| Crystal | Symmetry | Case | Functional | Remark | Result |
|---|---|---|---|---|---|
| Ru at a symmetric tilt GB (Σ11, GB plane (113), rotation axis [1-10]) in Mo (bcc) | - | on Mo sites, solute coverage 3.04 atoms/nm² | r2SCAN | - | min. Ru-Mo interatomic distance, d_min 2.45 angstrom; net atomic charge of the Ru solute from Bader analysis -1.00 e; dilation normal to the GB plane relative to the clean GB -0.06 angstrom |
| H2O2-induced Ge–Si bond oxidation with F⁻ participation in aqueous medium for a cluster mimicking SiGe (Ge(OH)3-SiH3) | - | 3 extra waters included explicitly, relative to the preassociated etchant at 1 M, multistep oxidation path | ωB97M-V/SMD//B3LYP-D4 | this method missed its lab check | electronic complexation energy (reactant complex minus separated reactants) -56.1 kJ/mol; relative electronic energy of TS1 (Si–F bond forming, separated reactants = 0) -25.5 kJ/mol; electronic energy of the first intermediate relative to the separated reactants (with the bond whole) -52.1 kJ/mol; electronic energy of the second transition state (Ge–Si bond breaking) with respect to the isolated reactants -33.0 kJ/mol; electronic energy of the second intermediate relative to the separated reactants (with the bond broken and nothing in its place) -80.1 kJ/mol; electronic energy of the third transition state relative to the separated reactants, Si-O forms and H transfer -57.3 kJ/mol |
| clean InN(10-10) | - | neutral Sb atom on N's site, 1.61 nm² cell | r2SCAN+rVV10 | this method missed its lab check; includes a rearrangement of the surface | segregation energy from the 6th to the 3rd atomic layer, negative if favorable -0.52 eV |
| reaction Si3H8* → SiH3SiH2SiH2* + H* on Si-terminated CoSi2(111) precovered with 2.7 Me-amd per nm² | - | 1.49 nm² cell, Me-amd: N,N'-dimethylacetamidinate | RPBE//rev-vdW-DF2 | the layer has a lower arrangement that the search missed; the reactant is unbound in this method, so this means little | activation barrier relative to the adsorbed reactant 1.65 eV |
| V_As defect in the interface region of HfO2 on GaAs(110) | - | 0.9 Å into the GaAs from interface 1, the upper (110) face of GaAs against HfO2, site bonded to 3 Ga + 1 Hf | HSE06 | one site in one model; a metastable level; includes a wider rearrangement of the stack; the defect moves or rebonds away from this site; not converged with the cell's size; this method missed its lab check | Fermi level position above the GaAs VBM where the stable charge state changes between -1 and -2 1.13 eV; depth of the (-1/-2) level below the GaAs conduction band minimum 0.12 eV; (-1/-2) charge transition level above the VBM of amorphous HfO2 4.61 eV; energy from the -1/-2 transition level up to the amorphous HfO2 CBM 0.94 eV |
| MgZn7Se8 | F-43m | Rh on Zn's site, an ordered alloy, on the 4b site with 4 Se neighbours at a mean 2.47 Å | HSE06 | - | nearest-neighbour Rh–Se distance, charge state +1 2.41 angstrom; displacement of Rh from the lattice site in charge state +1 0.05 angstrom; nearest-neighbour Rh–Se distance, charge state 0 2.50 angstrom; displacement of Rh from the lattice site in charge state 0 0.02 angstrom; nearest-neighbour Rh–Se distance, charge state -1 2.52 angstrom; displacement of Rh from the lattice site in charge state -1 0.19 angstrom |
| zinc-blende InAs | F-43m | boron-on-arsenic substitution, net charge -2 e | r2SCAN + T-matrix | not checked against measurements; the defect's scattering is probably a little low; a charged defect's resonance can depend on the cell's size; the host's gap nearly or wholly closes in this functional | lowest frequency of resonant phonon scattering, identified from phase shifts, sharp or broad 2.4 THz |
| Al7BN8 | Cm | beryllium-on-aluminum substitution, atomically ordered alloy, substitution at the 4b Wyckoff site, 4 neighbouring N atoms, average site–N distance 1.90 Å | r2SCAN | - | beryllium Bader net charge at a total defect charge of +2 1.73 e; beryllium Bader net charge at a total defect charge of +1 1.72 e; beryllium Bader net charge at a total defect charge of -1 1.73 e |